Calculated properties

Within r2SCAN shifted to the HSE06 gap, orthorhombic Rb₃AuH₄ [No. 59] is found to have a direct absorption onset at α = 1 μm⁻¹ of 3.02 eV, a calculated absorption threshold measured from the band-gap energy of 0.18 eV, a direct absorption onset at α = 10 μm⁻¹ of 3.29 eV, an α_direct at λ = 589 nm of 0.00 per μm and a maximum theoretical PV efficiency for a 0.5-micrometer-thick absorber (direct absorption only) of 4.5 %.
monoclinic KAgCrO₄ [No. 11] was studied in r²SCAN, where its effective mass of electrons along the crystallographic b axis equals 2.2 m0 and its m_e* along a equals 2.8 m0.
β-ferric molybdate was studied in r2SCAN+U, where its avg. Bader charge (Fe) equals 2.07 e, its avg. Bader charge (Mo) equals 2.81 e and its avg. Bader charge (O) equals -1.05 e.
monoclinic Ni₂GaSe₃ [No. 9] was studied in HSE06, where its calculated minimum vertical gap between the valence and conduction bands equals 1.26 eV.